DFT results

We ran RPBE//rev-vdW-DF2 on the dissociation of adsorbed RuO₂ into adsorbed RuO and O on Ru(0001) and found that its energy barrier for the surface reaction from the adsorbed initial state is 0.21 eV and its energy of the activated complex relative to the reactant in the gas phase is -3.33 eV.
We ran optB88-vdW//rev-vdW-DF2 on the elementary step C₂H₅* + * → CH₃* + CH₂* on Ni(111) (remark: the same calculation in rev-vdW-DF2 missed its lab check) and found that its energy barrier for the surface reaction from the adsorbed initial state is 0.97 eV.
We ran optB88-vdW//rev-vdW-DF2 on the dissociation of adsorbed HCOO into adsorbed HCO and O on Ir(211) (remark: the same calculation in rev-vdW-DF2 missed its lab check) and found that its energy barrier for the surface reaction from the adsorbed initial state is 1.37 eV.
We ran optB88-vdW//rev-vdW-DF2 on the elementary step CH₃OH* + * → CH₃* + OH* on W(110) (remark: the same calculation in rev-vdW-DF2 missed its lab check; a structure isn't fully relaxed) and found that its energy barrier for the surface reaction from the adsorbed initial state is 1.00 eV and its energy of the activated complex relative to the reactant in the gas phase is 0.08 eV.
We ran optB88-vdW//rev-vdW-DF2 on dissociation of adsorbed SiH₃F into SiH₂F* and H* on Si-terminated C54 TiSi₂(111) (remark: the same calculation in rev-vdW-DF2 missed its lab check; DFT didn't follow the whole path; the saddle is mainly another motion than the bond's breaking) and found that its energy barrier for the surface reaction from the adsorbed initial state is 0.18 eV and its energy of the activated complex relative to the reactant in the gas phase is -0.20 eV.
We ran optB88-vdW//rev-vdW-DF2 on the reaction BH* → B* + H* on Mo(110) precovered with 10.7 F per nm² (1.12 nm² cell) (remark: the same calculation in rev-vdW-DF2 missed its lab check on clean surfaces' barriers; the layer rearranges into a higher form than its reference, and a lower one may exist; the layer has a lower arrangement that the search missed; the barrier may be too high, as the path starts above the reactants' lowest state) and found that its energy barrier for the surface reaction from the adsorbed initial state is 0.78 eV.
When the reaction MoO2Cl2* → MoOCl2* + O* on Mo/Si-terminated tetragonal MoSi2(110) is calculated with RPBE//rev-vdW-DF2 (remark: it probably has a faster way to split), the energy barrier for the surface reaction from the adsorbed initial state is 0.40 eV and the energy of the activated complex relative to the reactant in the gas phase is -1.53 eV.
When the reaction cyclo[CH(SiCl)CHCHCHCH]* → (Cp)* + SiCl* on Ru/Si-terminated CsCl-type RuSi(110) is calculated with r²SCAN+rVV10//rev-vdW-DF2 (remark: the same calculation in rev-vdW-DF2 missed its lab check), the energy barrier for the surface reaction from the adsorbed initial state is 0.75 eV.
When *CH₃C(CH)NCHCHN → *CH₃C(C)NCHCHN + *H on the Al/Ni-terminated NiAl(110) facet is calculated with optB88-vdW//rev-vdW-DF2 (remark: the same calculation in rev-vdW-DF2 missed its lab check), the energy barrier for the surface reaction from the adsorbed initial state is 0.85 eV.
We ran optB88-vdW//rev-vdW-DF2 on Al(CH₂CHCH₂)(N(CH₃)₂)* → Al(CH₂CHCH₂)* + N(CH₃)₂* on Al/Rh-terminated RhAl(110) (remark: the same calculation in rev-vdW-DF2 missed its lab check) and found that its energy barrier for the surface reaction from the adsorbed initial state is 0.92 eV.
When CCC* → C2* + C* on Al-terminated θ-CuAl₂(001) is calculated with r²SCAN+rVV10//rev-vdW-DF2 (remark: the same calculation in rev-vdW-DF2 missed its lab check; the surface itself rearranges; a much lower path may exist), the energy barrier for the surface reaction from the adsorbed initial state is 1.43 eV.
We ran r²SCAN+rVV10//rev-vdW-DF2 on the reaction CHC(C)O* → CCO* + CH* on Rh(211) (remark: the same calculation in rev-vdW-DF2 missed its lab check; the slab's lower magnetic state isn't used) and found that its energy barrier for the surface reaction from the adsorbed initial state is 0.96 eV.
We ran r²SCAN+rVV10//rev-vdW-DF2 on SiBrI* → SiBr* + I* on Si-terminated TiSi(210) (b < c < a) (remark: the same calculation in rev-vdW-DF2 missed its lab check) and found that its energy barrier for the surface reaction from the adsorbed initial state is 0.18 eV.
When the reaction Al(C2H5)2(CH3O)* → Al(C2H5)2* + CH3O* on Al-terminated Al3Ta(110) is calculated with RPBE//rev-vdW-DF2, the energy barrier for the surface reaction from the adsorbed initial state is 0.44 eV and the energy of the activated complex relative to the reactant in the gas phase is -0.40 eV.
We ran optB88-vdW//rev-vdW-DF2 on dissociation of adsorbed SiFI into adsorbed SiF and an adsorbed I atom on Si-terminated MnP-type RhSi(011) (axes b < a < c) (remark: the same calculation in rev-vdW-DF2 missed its lab check) and found that its energy barrier for the surface reaction from the adsorbed initial state is 0.38 eV.
When the reaction Al(iPr-amd)Cl* → Al(iPr-amd)* + Cl* on Al/Co-terminated CoAl(110) (iPr-amd: N,N'-diisopropylacetamidinate) is calculated with r²SCAN+rVV10//rev-vdW-DF2 (remark: the same calculation in rev-vdW-DF2 missed its lab check; the program warned about an electronic state; the slab's lower magnetic state isn't used), the energy barrier for the surface reaction from the adsorbed initial state is 0.13 eV.
When the elementary step AlHCl₂* + * → AlCl₂* + H* on RuAl(100) with Al termination is calculated with optB88-vdW//rev-vdW-DF2 (remark: the same calculation in rev-vdW-DF2 missed its lab check), the energy barrier for the surface reaction from the adsorbed initial state is 1.11 eV and the energy of the activated complex relative to the reactant in the gas phase is -1.41 eV.
We ran RPBE//rev-vdW-DF2 on the dissociation of adsorbed CHOH into adsorbed HCO and H on Mo/N-terminated β-Mo₂N(001) (remark: the program warned about an electronic state) and found that its energy barrier for the surface reaction from the adsorbed initial state is 0.73 eV.
We ran r²SCAN+rVV10//rev-vdW-DF2 on *SiH₂N(CH₃)₂ → *SiHN(CH₃)₂ + *H on the Co/Si-terminated CoSi(100) facet (remark: the same calculation in rev-vdW-DF2 missed its lab check; the slab's lower magnetic state isn't used) and found that its energy barrier for the surface reaction from the adsorbed initial state is 0.51 eV.
We ran RPBE//rev-vdW-DF2 on the reaction O3* → O2* + O* on Cu(111) (remark: it probably has a faster way to split) and found that its energy barrier for the surface reaction from the adsorbed initial state is 0.04 eV and its energy of the activated complex relative to the reactant in the gas phase is -1.47 eV.